Calculated properties

crystal; space group; system; theory; result
TiSn; I4/mmm; -; r²SCAN; volume 21.6 Å³/atom
ZrCuAg2; No. 119; -; r2SCAN+SOC; "density of states within about 0.2 eV of the Fermi level 0.754 states/eV per atom; mean Fermi velocity 4.087 10⁵ m/s"
Hf4Ir4BiSb3; No. 215; -; MACE-MPA-0 (machine-learned potential); volume 21.4 Å³/atom
K2CdF6; Fm-3m; on the lattice of Rb2CdF6; LDA; lowest optical phonon at the zone centre (negative if imaginary) 41.78 cm⁻¹